Computed values

r2SCAN+rVV10 gives acetone adsorbed on Si(100)-(2×1), with one H on each dimer atom (not dissociated, surface concentration 0.85E14 cm-2) (remark: at best metastable, as a reacted form is lower in r2SCAN+rVV10) a shortest nonbonded distance from adsorbate O to surface Si of 3.18 Å.
RPBE on r2SCAN geometries predicts that amorphous Ti$_{38}$B$_{25}$N$_{37}$ with an Ti vacancy (mean value over the sites sampled) (remark: not checked against measurements; a learned potential made the glass; sites were chosen for an easy hop of the host's atom) has a formation energy (against bulk Ti) of 2.74 eV.